[r2SCAN+rVV10] CsGa3S5 in P21/c, 300 K: lattice contribution to the thermal conductivity along a within one grain of size 100 nm = 0.44 W/(m·K), intragrain lattice thermal conductivity along b for a grain size of 100 nm = 0.78 W/(m·K), grain-interior phonon thermal conductivity parallel to c at 100 nm grain size = 1.0 W/(m·K)